Computed values

## trigonal HfPt2O6 (P-31m, No. 162)
r2SCAN+D3(BJ) results
mean atomic volume: 11.3 A^3/atom

## tetragonal Hf8Mo3WPb4 (I4/mmm, No. 139)
r²SCAN results
mean atomic volume: 20.3 A^3/atom

## hexagonal Sc6WSb2 (P-62m, No. 189)
MACE-MPA-0 (machine-learned potential) results
mean atomic volume: 22.8 A^3/atom

## tetragonal Ag3Cu (P4/nmm, No. 129)
GGA-PBEsol results
mean atomic volume: 15.3 A^3/atom